Calculated properties

BiSbTe3 (space group P2/m), Ta on Sb's site, an ordered alloy by DFT-HSE06 => closest tantalum–tellurium distance, charge state +2 2.76 angstrom, Ta displacement from the ideal lattice site, charge state +2 0.13 angstrom, closest tantalum–tellurium distance, charge state +1 2.80 angstrom, Ta displacement from the ideal lattice site, charge state +1 0.15 angstrom, closest tantalum–tellurium distance, charge state 0 2.81 angstrom, Ta displacement from the ideal lattice site, charge state 0 0.12 angstrom